Formula & Space group & System & Method & Remark & Result \\
\hline
MgCa$_2$S$_3$ & P$\bar{3}$m1 & - & BLYP & - & elastic constant C13 31.89 GPa; elastic constant C33 110.9 GPa; elastic constant C44 37.13 GPa; Poisson's ratio (Hill average) 0.243; longitudinal speed of sound in a polycrystal 6.492 km/s; transverse speed of sound in a polycrystal 3.784 km/s \\
Ga$_4$Se$_3$S & P6$_3$mc & external pressure of 3 GPa & AK13 & - & hole mass (harmonic mean over directions) 0.431 m_e \\
Pd$_5$Co & P$\bar{6}$m2 & (0001) in-plane biaxial strain of +1.6% & SevenNet-0 (machine-learned potential) & - & volume 15 Å³ per atom \\
CaCuAsF & P4/nmm & on the lattice of SrCuAsF & HSEsol & - & calculated band gap 0.0 eV \\
Ga$_4$Hf$_5$ & P6$_3$/mcm & - & hybrid DFT (HSE06) & - & density of states within about 0.4 eV of the Fermi level 0.683 states/eV per atom \\
InScK$_2$O$_4$ & P$\bar{6}$m2 & (0001) in-plane biaxial strain of +1% & DFT-PBEsol & doubtful & hole mass (harmonic mean over directions) 1.252 m_e \\
IrRuSc$_4$ & I422 & external pressure of 4 GPa & HSEsol & - & calculated band gap 0.0 eV \\
GaInB$_2$N$_4$ & I$\bar{4}$2m & - & MACE-MPA-0 (machine-learned potential) & without LO-TO splitting & highest zone-center phonon frequency 874 cm⁻¹ \\
CdGeO3 perovskite & Pnma & - & BLYP & doubtful: it includes the strain energy of another functional's geometry & formation energy -1.2 eV per atom \\
Cd$_3$SnS$_4$ & Pm & - & hybrid DFT (HSE06) & - & onset of strong absorption (10 per μm) 2.815 eV; reflectance at 589 nm 21.58 %; refractive index at 589 nm 2.735; extinction coefficient at 589 nm 0.009; refractive index at 193 nm 2.254; extinction coefficient at 193 nm 1.578 \\
Cr2AlInSe6 & Cm & no spin & hybrid DFT (HSE06) & - & calculated band gap 0.0 eV \\
Co$_4$NbTi & Pmma & - & PET-OMat-S (machine-learned potential) & - & energy relative to the F-43m order 3.962 meV/atom \\
La2PdCuGe2 & P-6m2 & on the lattice of La2NiCuGe2 & DFT (r2SCAN) & doubtful: the average over energy may be far from the value at the Fermi level itself, and can even change the other way & density of states within about 0.2 eV of the Fermi level 0.346 states/eV per atom \\
MoCa$_2$O$_5$ & I4mm & - & DFT (r2SCAN) & doubtful & hole mass (harmonic mean over directions) 2.443 m_e \\
YSbS & Pmmn & in the YAsS lattice & DFT-PBEsol & - & calculated band gap 0.0 eV \\
SiBiSe3 & R-3 & - & optPBE-vdW & - & formation energy -0.4 eV per atom \\